Computed values

formula	space group	system	method	remark	result
TiSi	Pnma	-	RPBE + defect scattering theory	not checked against measurements; this defect holds the excess only above a site fraction of about 7e-08 at 400 °C; only the initial slope, as a whole at.% may add far less; it's magnetic in only some functionals	residual resistivity per at.% of excess Ti (dilute limit, with Ti on Si's site as the compensating defect) 158 μΩ cm
Mo3Si	Pm-3n	Mo vacancy	RPBE + defect scattering theory	not checked against measurements	residual resistivity in the dilute limit 22.2 μΩ cm per at.%
gas-phase reaction GeCl4(PH3) → GeCl4 + PH3	-	-	CCSD(T)//PBE0-D3(BJ)	not checked against measurements; a ligand is only loosely held	bond dissociation enthalpy at 298 K 2.8 kJ/mol
Si(100)-(2×1) passivated with one Cl per dimer atom (two per dimer)	-	etch step (*Si)SiCl3 + Cl2(g) → *SiCl + SiCl4(g) (Cl2 breaking the last Si-Si back bond; once the site has reacted with 2 Cl2), 1.18 nm² slab cell	rev-vdW-DF2//r2SCAN+rVV10	not checked against measurements; includes the strain of a crowded layer	reaction energy (from the separated reactants to the separated products) -4.13 eV
Rh	Fm-3m	unsupported (110) film with a thickness of 0.67 nm, made, slab of 5 atomic layers, ordered H adlayer (9.8 atoms/nm²) on the top surface	PBEsol on rescaled r2SCAN geometries	this method missed its lab check on elements' work functions	work function (mean of the top and bottom faces) 4.70 eV
amorphous HfO₂ surface bearing 6.7 OH groups per nm²	-	CF3C2H4SH adsorbed, 1.19 nm² surface unit cell, gas-phase pressure of 10 Pa	transition-state theory on ωB97M-V//r2SCAN+rVV10	not checked against measurements; one patch of a glass that a learned potential made	log10 of the equilibrium fractional coverage by the intact molecule, ignoring reactions (250 °C) -4.1
La-doped polar orthorhombic Hf₀.₅Zr₀.₅O₂ (Pca2₁) with La on 6.25% of cation sites and charge-compensating vacancies on 1.56% of O sites	-	(001) film, +2% biaxial strain, Hf₁₅Zr₁₅La₂O₆₃ SQS cell, homogeneous polarization switching via Pbcm with O crossing the cation planes	r2SCAN	the same calculation in r2SCAN+rVV10 missed its lab check; real films switch at far lower fields	intrinsic coercive field from the path's steepest slope (forward) 16.5 MV/cm; intrinsic coercive field from the path's steepest slope (backward) 16.3 MV/cm
reaction SiH3OC(CH3)(CHC(CH3)(O))* → SiH2OC(CH3)(CHC(CH3)(O))* + H* on Sc/Si-terminated ScSi(010) (axes c < a < b)	-	-	optB88-vdW//rev-vdW-DF2	the same calculation in rev-vdW-DF2 missed its lab check; the program warned about an electronic state; a lower, chelated state may have been missed; it probably has a faster way to split	activation barrier from the adsorbed reactant 0.41 eV